DFT results

DD-RSH-CAM gives Co replacing Ta in B-Ta₂O₅ (remark: this method missed its lab check on levels) a 0–0 transition energy for hole capture starting from charge state -3 of 3.08 eV, a structural relaxation energy after a defect of charge -3 captures a hole of 1.06 eV, a mean phonon energy E_ph for capture of a hole by the -3 charge state of 89 meV, a lower bound on the electron–phonon coupling strength (Huang–Rhys S) for hole capture at defect charge -3 of 11.9, a classical barrier for nonradiative hole capture in charge state -3 of 0.95 eV and a photoluminescence peak energy for radiative recombination of a valence-band hole with the defect in charge state -3 of 2.01 eV.

ωB97M-V/C-PCM//B3LYP-D4 predicts that the Ge(OH)₃-OSiH₃ + OH⁻ reaction (aqueous, Ge-O cleavage, SiGe oxide cluster model) (microsolvated by 6 extra waters, 1 mol/L etchant, associative route) (remark: this method missed its lab check) has an effective activation Gibbs energy at 25 °C (maximum rise above the lowest preceding minimum, reactants included) of 34.9 kJ/mol and a log10 of the Eyring rate constant per bond (s⁻¹) at 25 °C and 1 M etchant of 6.7.

ωB97X-D3(BJ) gives the reactant complex of the gas-phase protolysis SnCl₂ + (CH₃)₂NNH₂ → Sn(CH₃N(CH₃)NH)Cl + HCl (S = 0) a r(H–Cl) for the bond made in the reaction of 2.57 angstrom and a H-Cl Mayer bond order (bond formed by the reaction) of 0.05.

ωB97X-D3(BJ) gives the first-order saddle point on the gas-phase ligand-exchange pathway from BBr₃ + SiH₂Cl₂ to BHBr₂ + SiHBrCl₂ (singlet pathway) a length of the developing silicon–bromine bond of 2.56 angstrom and a MBO(Si···Br) for the bond being formed of 0.56.

ωB97M-V/SMD//B3LYP-D4 gives the aqueous cleavage of the Si-H bond of Si-H at a corner of a ten-atom cage cut from silicon and capped with H, as on a (111) face (a cluster model of silicon) by F⁻ with NH4⁺ (3 additional explicit water molecules, 1 M preassociated etchant, associative pathway) (remark: this method missed its lab check) a gas-phase electronic energy component of the Gibbs free energy of activation at 25 °C of 37.2 kJ/mol, a continuum solvation component of the Gibbs free energy barrier at 25 °C of 57.0 kJ/mol, a ΔZPVE term in ΔG‡ (25 °C) of -12.8 kJ/mol, a thermal enthalpy part of the Gibbs energy barrier at 25 °C of 3.2 kJ/mol and a −TΔS‡ at 25 °C of 49.5 kJ/mol.

rev-vdW-DF2 gives an ordered monolayer of the thiol C12H10S (R-SH → RS* + ½ H2, R = biphenyl-4-yl) on bare Ta(110) (5.21 molecules per nm², 2 per cell) (remark: this kind of calculation missed its lab check) a molecular layer thickness, taken as the vertical distance from the uncoated surface's top atom to the layer's top atom, H not counted of 10.4 angstrom.

rev-vdW-DF2 gives the band of the rock of CH3 bonded to C (mixed with the twist of CH2 bonded to C and S; the higher in wavenumber of 2 such; one mode per cell) at the reacting site after the step EtSH → SEt* + H* (EtSH dissociates at a bond to H) on uncovered (110) face of tungsten (cell area 1.1 nm²) (remark: such values missed their lab check in r2SCAN+rVV10; the product may have lower forms) a harmonic vibrational wavenumber ν̃ of 1208 cm^-1.

DFT-r2SCAN gives the F-H complex (off-center substitutional F at the Mo site, interstitial H) in Mo [Im3̄m, No. 229] (108-site supercell, F–H distance 2.66 Å, 2 shared host neighbors, F coordinated by 5 Mo and H by 4 Mo) a d_min(H-Mo) of 1.85 angstrom.

DD-r²SCAN gives N on O's site in rutile GeO2 [P42/mnm] (net spin 0 μB at charge +5 and 1 μB at charge +4, in a metastable form at charge +4) (remark: it has rearranged away from the named sites; the same atoms are lower as another defect; an unsure charge correction; such values missed their lab check) an optical ionization energy (vertical) for electron detrapping from charge +4 of 3.51 eV and a vertical emission energy for radiative hole capture at charge state +4 of 1.49 eV.

ωB97M-V/C-PCM//B3LYP-D4 predicts that Si–Ge bond cleavage in SiH₂(OH)-Ge(SiH₃)₃ (a cluster model of SiGe) by F⁻ in aqueous solution (microsolvated by 3 extra waters, 1 mol/L etchant, associative route) (remark: this method missed its lab check; the change with temperature is unreliable; ωB97M-V's barriers for Ge and SiGe are far above those from measured etch rates) has a log10 of the Eyring rate constant per bond (s⁻¹) at 80 °C and 1 M etchant of 6.3.

DFT-r2SCAN predicts that a CoSi(100) slab [P2₁3, No. 198] (B20 structure, 17.5 Å slab, relaxed in the 1×1 cell, cut between atomic planes 1.28 Å apart, with Co and Si outermost on both sides, for the Co atom 0.03 Å below the outermost atom) (remark: r2SCAN probably overstates the clean faces' magnetism) has an out-of-plane displacement Δz from the bulk site (positive outward) of -0.08 angstrom, a lateral displacement relative to the bulk-terminated position of 0.08 angstrom, a QTAIM atomic charge of -0.41 e, a d_min(Co-Si) of 2.264 angstrom and a magnetic moment on the atom of 0.84 μ_B.

HISS + transition-state theory with r²SCAN prefactors gives an O vacancy holding one H in amorphous In-Zn oxide (In:Zn = 2:1) (mean of the values at the individual sites) (remark: a learned potential made the glass; not checked against measurements; in r2SCAN it would probably ionise first at some sites) a log₁₀ Γ (Γ in s⁻¹), minimum-barrier H hop between metal sites, charge +1, T = 250 °C of 0.8.

r²SCAN+rVV10//rev-vdW-DF2 predicts that the reaction Ir(CH2CHCH2)(CO)3* → Ir(CH2CCH2)(CO)3* + H* on Ir(211) precovered with 5.5 H per nm² (1.82 nm² cell) (remark: the same calculation in rev-vdW-DF2 missed its lab check on clean surfaces' barriers; an adsorbed state may be short-lived; it may split as it lands) has an activation energy from the adsorbed reactant of 0.12 eV.

RPBE predicts that diffusion of the Mo vacancy along the coincidence interface of tetragonal MoSi2(110) with Ti(0001) (matched at 4:9 surface cells, rotated by 0.1°, Ti strained by 2.8% and 2.5%) (remark: the same calculation in r2SCAN missed its lab check; an idealized interface; metastable, as the host can rebuild around the defect) has a migration energy along [1̄11] of 3.44 eV, a migration energy in the plane, orthogonal to [1̄11] of 3.44 eV, a minimum migration barrier over directions, relative to the bulk value of -1.89 eV and a migration barrier in the easiest direction minus the bulk's, plus the segregation energy of -4.14 eV.

HSE06 on r²SCAN geometries gives an O atom (neighbours Ga at 1.89 Å (which has 4 O), Ga at 2.15 Å (5 O), In at 2.22 Å (5 O), In at 2.38 Å (4 O); 2.68 Å from the defect) at interstitial H (charge -1; as H on metal; nearest metals Ga at 1.7 Å, In at 1.8 Å, Ga at 2.7 Å, In at 3.1 Å and Ga at 3.3 Å) in amorphous oxide of In and Ga in the atomic ratio 1:1 (remark: such values missed their lab check; a learned potential made the glass; usually not the lowest form at this charge; includes a lasting rearrangement of the glass) a C_Q(¹⁷O) of 2.66 MHz and a quadrupolar asymmetry of 0.48.

DFT-HSE06 predicts that W at a substitutional site in diamond-cubic Ge (at the measured lattice, charge 0, spin 1, about Td symmetry, nucleus: W with 4 Ge at 2.48 Å, part of the defect and with the most spin) (remark: transition-metal guests' couplings missed their lab check; much of the isotropic part may be the PAW potential's error; the PAW potential made test molecules' isotropic parts too large; the orbital term is left out, and may be large; the isotropic part lacks core polarization; in a test radical the isotropic part was over 25% off the all-electron value) has a ¹⁸³W hyperfine tensor principal value of smallest magnitude of -39.2 MHz, a principal ¹⁸³W hyperfine coupling constant (second largest in magnitude) of -39.2 MHz and a ¹⁸³W hyperfine coupling A_zz (principal component with the largest absolute value) of -39.2 MHz.